DFT results

Formula & System & Theory & Remark & Distance from the attacked Si to the leaving Si [Å] & Distance from the attacked Si to the molecule's attacking H [Å] & Distance from the molecule's attacking H to the transferred H [Å] & Distance from the leaving Si to the transferred H [Å] \\
\hline
hydrogenated silicon-rich silicon nitride (SRN, a-SiN:H, H atomic fraction 13%) represented by Si$_{52}$N$_{56}$H$_{16}$ & reaction Si-Si + H2 → Si-H + H-Si of one molecule with one Si-Si bond, at one 2.37 Å bond picked for a low product, with the attacked Si bonded to 3 N and 1 Si, and the leaving Si to 3 N and 1 Si at angles of 98°, 98° and 117° to the bond, in the product & r2SCAN+rVV10 & the glass is a bond-switching model & 3.49 & 1.46 & 3.52 & 1.47 \\